Simulation summary

otherwise bare NiSi(010) slab (Pnma, with b the smallest lattice parameter) carrying 0.9 S adatoms per nm², reaction H2S(g) → S(surface) + H2(g), 1.13 nm² cell by RPBE//r²SCAN+rVV10 (remark: not checked against measurements; a rebuilt layer, which a real surface needn't reach; the starting surface has a lower form) => mean energy of reaction for building up this coverage from zero -1.16 eV
the reaction Rh(EtCp)(cod)* → Rh(cod)* + (EtCp)* on Rh(211) precovered with 7.9 O per nm², 1.78 nm² cell, cod: 1,5-cyclooctadiene by rev-vdW-DF2 => breaking Rh-C bond distance at the TS 2.25 angstrom, TS imaginary mode frequency with a frozen slab (absolute value) 56 cm⁻¹, net Bader charge of the adsorbate at the transition state 0.65 e, ZPE difference between transition state and initial state -0.07 eV
bare h-La2O3(0001) slab, reaction La* + NbCl5(g) → [1 Nb in La's place, with 2 Cl adsorbed]* + LaCl3(g) at a top La atom (originally bonded to 6 O), 1.20 nm² cell by RPBE//r²SCAN+rVV10 (remark: not checked against measurements) => conversion-step reaction energy (negative = exothermic) -2.81 eV
clean (101) face of TiO2 in the anatase structure, surface Ti atom (bonded to 5 O, and to Cl of the adsorbate; 0.7 Å below the adsorbate-free surface's top heavy atom; one of 2 alike) beside intact adsorbed AlCl3, coverage 0.86 per nm² by r²SCAN+rVV10 => Ti-O bond length (min) 1.82 angstrom, maximum Ti–O bond length 2.07 angstrom, Ti–Cl(ads) bond length 2.68 angstrom
BiSbTe3 (P2/m), Ga at the Bi position, an ordered alloy by r²SCAN+rVV10 with HSE06 band edges (remark: an unsure finite-size correction; spin-orbit coupling matters here, and is left out; a lower state may be missing; a charge may not be stable; this method missed its lab check) => acceptor level (0/-) above Ev 0.37 eV, acceptor level (0/-) below Ec 0.23 eV
amorphous InGaO_x (In/Ga = 1/1), In atom (bonded to 5 O at 2.10 to 2.30 Å), defect-free, quenched sample 5 by HSE06 on r²SCAN geometries (remark: such values missed their lab check, which had only other elements; a learned potential made the glass) => ¹¹⁵In C_Q 160 MHz
Ge_Sn-doped Zn2SnO4 (P4122) at 25% site fraction, 3.1×10²¹ Ge/cm³, periodic array of neutral dopants, at the undoped r2SCAN lattice, no spin-orbit coupling by r²SCAN (remark: the same calculation in HSE06 missed its lab check; other states lie between the host-like edges) => calculated shift in bandgap energy from the undoped to the doped crystal (host-like band edges) -0.054 eV
the reaction SiH2Cl2* → SiHCl2* + H* on Si-terminated PtSi(011) (axes b < a < c) precovered with 3.8 CH2CHCH2 per nm², 1.58 nm² cell by harmonic transition-state theory on RPBE//rev-vdW-DF2 => common logarithm of the rate constant of the back reaction in s⁻¹ per site, at 300 °C and unit coverages -3.8, log10(sr) at 300 °C, with sr the reactive sticking coefficient without blocking by the layer -18.3
Ge(110) with a monolayer of H (one on each outermost Ge atom), etch step (*Ge)(*GeH)2GeF + HF(g) + NH3(g) → (*GeH)2GeF2 + *GeH + NH3(g) (HF breaking the Ge-Ge back bond, with NH3 as the proton's relay), 1.36 nm² cell by RPBE//r²SCAN+rVV10 (remark: r2SCAN+rVV10 missed its lab check on barriers; a higher saddle may lie on the way; a lower path may exist; the saddle covers only a later part of the step; the saddle covers only part of the step) => activation energy of the reverse reaction starting from the adsorbed products 1.21 eV
HfZrO4 (P21), interstitial Cr, an ordered alloy by DD-RSH-CAM (remark: a lower state may be missing; less sure for a partly filled d or f shell; this method missed its lab check) => donor level (+/0) above Ev 5.42 eV, donor level (+/0) below Ec 1.30 eV
HCHO adsorbed on Mo(110) precovered with 2.3 (Cp) per nm², 1.75 nm² cell by rev-vdW-DF2 => nearest surface Mo distance from adsorbate C 2.31 angstrom, nearest surface Mo distance from adsorbate H 2.09 angstrom, nearest surface Mo distance from adsorbate O 2.09 angstrom, longest intra-adsorbate C-H bond length 1.15 angstrom, d(C–O) in the adsorbate 1.43 angstrom
theta-alumina, Hf at the Al position next to a missing Al atom, in its lowest form at each charge by DD-r²SCAN (remark: the spin is unsure; the supercell may bias an open shell's anisotropy; not checked against measurements) => lowest principal elastic dipole moment at charge 0 (positive sign: defect expands the lattice) -3.4 eV, second-largest principal component of the elastic dipole tensor for charge state 0 (positive if the defect expands the lattice) 4.9 eV, largest eigenvalue of the defect force-dipole tensor at charge 0 (positive when the defect expands the lattice) 20.5 eV